DFT results

Crystal & Symmetry & System & Theory & Remark & Result \\
\hline
5-layer stack of BN in Ab Bc Ab Ba Ab stacking & - & stacking written from the bottom layer up, anion sites capitalized & rev-vdW-DF2 & not checked against measurements & V_2 − V_1 (mean electrostatic potential at each layer's atoms, layers numbered from the bottom) 157.2 mV; V_3 − V_2 (mean electrostatic potential at each layer's atoms, layers numbered from the bottom) -130.9 mV; V_4 − V_3 (mean electrostatic potential at each layer's atoms, layers numbered from the bottom) -3.7 mV; V_5 − V_4 (mean electrostatic potential at each layer's atoms, layers numbered from the bottom) -28.6 mV \\
w-GaN:B with B at 20.8% of cation sites & - & zero external stress, single Ga₃₈B₁₀N₄₈ SQS cell, concerted ferroelectric switching via layered hexagonal geometry & PBEsol & - & Psp (half the switching charge along c) 143.6 μC/cm² \\
Si(100) (2×1) reconstructed surface with every dimer atom capped by one H & - & reaction MoO2Cl2 → MoO2Cl* + Cl* (opening one of the surface's Si-Si bonds), 1.18 nm² supercell & r2SCAN+rVV10 & this method missed its lab check on barriers; a lower path may exist; a spin crossing wasn't calculated; other bonds change too & energy of the transition state with respect to the separated reactants 0.76 eV; largest step barrier relative to a minimum on the path 1.79 eV \\
gaseous V(NMe2)4 & - & name: tetrakis(dimethylamido)vanadium & ωB97M-V//ωB97X-D3(BJ) & - & V 3d character of the vertically ionized orbital 93 %; C 2p character of the vertically ionized orbital 4 %; hole-orbital RMS radius (vertical ionisation) 1.1 Å \\
gaseous Si(NMe2)2⁺ & - & doublet, cation of: bis(dimethylamido)silicon & ωB97X-D3(BJ) & - & central atom–ligand distance d(Si–N) 1.660 Å; θ(N–Si–N) 120 deg \\
cleavage of bromine from surface-bound SiBrI, with SiI and Br both staying adsorbed, on tetragonal WSi₂(112) terminated by silicon & - & - & optB88-vdW//rev-vdW-DF2 & the same calculation in rev-vdW-DF2 missed its lab check & forward activation barrier from the adsorbed reactant 0.29 eV \\
adsorbate-free Mo(110) & - & Mo atom (in Cl4Mo; bonded to 4 Cl, and to 3 Mo of the surface) of the adsorbed product of the step MoCl5 → MoCl4* + Cl*, areal coverage of 0.89 per square nanometer & r2SCAN ΔSCF on r2SCAN+rVV10 geometries & its lab check passed, but had no case like this; the product may have lower forms; less sure for a transition metal in a compound & Mo 3d5/2 core-electron binding energy (CEBE) from EF on a scale anchored to one measured line 227.80 eV; XPS chemical shift of Mo 3d5/2 from the substrate component -0.09 eV; initial-state term of ΔEB(Mo 3d5/2) relative to the substrate line 0.09 eV; ΔBE_final(Mo 3d5/2) vs. substrate peak -0.18 eV \\
amorphous oxide with a metal composition of In:Ga:Zn = 4:2:3 & - & O atom (bonded to 2 Ga and 1 Zn; to 1 In, 2 Ga and 1 Zn without the defect; 3.20 Å from the defect) at an O vacancy (charge 0; the missing O was bonded to 3 In and 1 Zn; nearest metals Zn at 1.8 Å, In at 2.1 Å, In at 2.6 Å, In at 2.7 Å and Ga at 3.1 Å) & HSE06 on r2SCAN geometries & such values missed their lab check; a learned potential made the glass & ¹⁷O NMR quadrupolar coupling parameter C_Q -2.56 MHz \\
wurtzite ZnO & P63mc & Li on Zn's site next to S on O's site, charge -1, atom: Zn with 3 O at 1.97 to 1.98 Å and 1 S at 2.23 Å, 2.2 Å from the defect & r2SCAN ΔSCF & such values missed their lab check, which had only other elements & Zn 2p BE shift vs. pristine crystal -0.34 eV; initial-state Zn 2p binding-energy shift with respect to the pristine crystal -0.01 eV; final-state term of the Zn 2p CLS (referenced to the defect-free bulk) -0.33 eV \\
Ir & Fm-3m & Cl migration by the interstitial mechanism & RPBE + harmonic transition-state theory on rescaled r2SCAN geometries and vibrations & not checked against measurements; the small cell strains the interstitial, raising its energy; the small cell strains the saddle, raising its energy; most of the impurity would be trapped at vacancies, so a measured diffusivity would be lower & log10 diffusivity (m²/s, T = 100 °C) -31.8; log10 diffusivity (m²/s, T = 400 °C) -20.5; log10 diffusivity (m²/s, T = 800 °C) -15.2; activation energy for diffusion from the Arrhenius slope at 400 °C 1.89 eV; log₁₀[D₀/(m² s⁻¹)] at 400 °C -6.3 \\
Sb-doped SiGe (F-43m, 3.7×10²⁰ cm⁻³, 1.56% of Si sites substituted) & - & periodically doped ordered alloy, neutral impurities, r2SCAN cell parameters from before doping & r²SCAN & the same calculation in HSE06 missed its lab check & spin-orbit-induced relative change in m*_opt of the undoped host at equivalent rigid-band electron doping 0.0 % \\
SiC & F4̄3m & substitutional N on the C site at the Si core of the Lomer edge dislocation, Burgers vector 1/2⟨110⟩, line along ⟨110⟩, glide plane (001), core structure: 5/7 ring, one defect per 12.3 Å of line & dielectric-dependent r2SCAN hybrid on r2SCAN geometries & the same calculation in r2SCAN missed its lab check in Si; the crystal between the cell's cores is strongly sheared & defect–dislocation binding energy for q = +1, positive for attraction 0.65 eV \\
surface reaction BHN(C(CH₃)(NCH₃))(CH₃)(ads) → Me-amd(ads) + BH(ads) on Cu(111) & - & Me-amd: N,N'-dimethylacetamidinate & r2SCAN+rVV10//rev-vdW-DF2 & the same calculation in rev-vdW-DF2 missed its lab check & forward activation barrier from the adsorbed reactant 1.11 eV \\
CH₃N(CH₂)CH₂CHN(CH₂)CH₃* dissociation into CH₃NCH₂CHN(CH₂)CH₃* and CH₂* on the Co/Si-terminated CoSi(100) surface & - & - & r2SCAN+rVV10//rev-vdW-DF2 & not checked against measurements; the slab's lower magnetic state isn't used & reaction energy for separately adsorbed reactants and products -0.27 eV \\
gas-phase reaction Zr(GeH3)Cl3 → ZrCl3 + GeH3 & - & - & a collision-limit estimate on ωB97M-V//PBE0-D3(BJ) & not checked against measurements & upper limit of log10 k∞ (k∞ in s⁻¹) at 200 °C -6.1; upper limit of log10 k∞ (k∞ in s⁻¹) at 300 °C -1.9; upper limit of log10 k∞ (k∞ in s⁻¹) at 400 °C 1.0 \\
OH-terminated amorphous HfO₂ (6.7 OH nm⁻²) & - & reaction Ru(tmm)(CO)3 → Ru(tmm)(CO)2* + CO (Ru(tmm)(CO)3 = tricarbonyl(trimethylenemethane)ruthenium) at a full inhibitor layer of butanethiol (bound by BuSH + OH* → C4H9S* + H2O; 3.3 per nm²), in-plane cell area 1.19 nm², pressure of the gas 10 Pa & transition-state theory on HSE06-D3(BJ)//r2SCAN+rVV10 & not checked against measurements; a structure isn't fully relaxed; from a constrained structure, not a true saddle; one patch of a glass that a learned potential made; with estimated vibrations & log10 k_fwd (k_fwd in s⁻¹, adsorbed reactant) at 250 °C -25.2 \\